Calculated properties

Task: estimate the hybrid DFT (HSE06) result for orthorhombic Sr7GeN6 [Pbcn].
Answer: calculated smallest valence-to-conduction band separation at the same k-point 2.17 eV and calculated SOC-corrected band gap 2.15 eV

Q: What does r2SCAN+U+rVV10 give for C14H26MnO20S2 [P-1]?
A: The magnetization is 0.10 T.

Q: What does hybrid DFT (HSE06) give for CsCeBeS4 [P21/m]?
A: The calculated band gap is 0.00 eV.

Q: What does r2SCAN+rVV10 give for RbK2RhCl6 [Pmmn]?
A: The Rb 4p orbital occupancy per atom is 6.0, the normalized first moment of the occupied Rb 4p projected density of states about the VBM is -9.90 eV, the K 3p orbital occupancy per atom is 6.0, the normalized first moment of the occupied K 3p projected density of states about the VBM is -12.47 eV, the Rh 4d orbital occupancy per atom is 7.6 and the normalized first moment of the occupied Rh 4d projected density of states about the VBM is -1.94 eV.